Calculated properties

Task: estimate the MS-PBEl result for cubic MnTe (F-43m).
Answer: maximum spin magnetic moment on a single atom 4.489 Bohr magnetons
In experiments on MnTe (NiAs type, P63/mmc), the ordered moment is 5 μB (for Mn).